DFT results

## intermetallic GaAl (Cm, No. 8), +4.5% shear strain between [001] and [010]
PET-MAD-S 1.6 (machine-learned potential) results
E(ε) − E(0): 1.527 meV/atom
shearing stress (τ): 0.638 GPa

## InGaSe2 (I222), -1% biaxial strain in the (001) plane
PET-MAD-S 1.6 (machine-learned potential) results
E(ε) − E(0): 1.044 meV/atom
mean biaxial stress (tension positive): -0.668 GPa

## indium yttrium aluminum nitride InY$_2$AlN$_4$ (P3m1, No. 156), +1% biaxial strain in the (0001) plane
CHGNet 0.3.0 (machine-learned potential) results
E(ε) − E(0): 1.349 meV/atom
mean biaxial stress (tension positive): 1.167 GPa

## tin silicide Sn$_3$Si$_5$ (C2/c, No. 15), -3.6% uniaxial strain along [100], other dimensions held
PET-OMat-S (machine-learned potential) results
E(ε) − E(0): 13.42 meV/atom
applied uniaxial stress (σ > 0 for tension): -4.797 GPa